First-principles data

We ran r²SCAN on Au3 Ca1 Sc2 (space group P4/mmm) and found that its resistivity times mean free path, ρλ (along c) is 21.95 10⁻¹⁶ Ω m².
We ran GGA-PBEsol on Sc3GeTe2 (space group P-3m1) (on the lattice of Y3GeTe2) and found that its resistivity times mean free path, ρλ (along c) is 25.58 10⁻¹⁶ Ω m².
We ran GGA-PBEsol on TiAgCu2 (space group I4/mmm) (on the lattice of TiRhCu2) and found that its resistivity times mean free path, ρλ (along c) is 31.07 10⁻¹⁶ Ω m².
When In1 Pd1 (space group P6/mmm) is calculated with r²SCAN, the resistivity times mean free path, ρλ (along c) is 6.908 10⁻¹⁶ Ω m².
When Au3Ag2Sn (space group R32) is calculated with r²SCAN, the resistivity times mean free path, ρλ (along c) is 17.46 10⁻¹⁶ Ω m².
We ran r²SCAN on Ca1 In1 Mg1 (space group I4/mmm) and found that its resistivity times mean free path, ρλ (along c) is 25.08 10⁻¹⁶ Ω m².
When Ga1 N1 Y3 (space group Pm-3m) (+0.8% uniaxial strain along [001]) is calculated with r²SCAN, the resistivity times mean free path, ρλ (along c) is 21.98 10⁻¹⁶ Ω m², the energy relative to the unstrained cell is 0.792 meV/atom and the uniaxial stress, positive in tension is 1.455 GPa.
When Ag1 Ru2 (space group R32) is calculated with r²SCAN, the resistivity times mean free path, ρλ (along c) is 12.54 10⁻¹⁶ Ω m².